Q: What does PBEsol give for a freestanding sheet of B₂PN (biaxially strained in plane by +3%) (remark: without LO-TO splitting)?
A: The highest zone-center phonon frequency is 1120 cm⁻¹.

Q: What does r2SCAN give for ZrTi₆PtSi₈ (space group Pm) (+2.25% uniaxial deformation along [001], cell otherwise fixed)?
A: The density of states within about 0.4 eV of the Fermi level is 0.477 states/eV per atom, the energy relative to the unstrained cell is 3.022 meV/atom and the uniaxial stress, positive in tension is 3.015 GPa.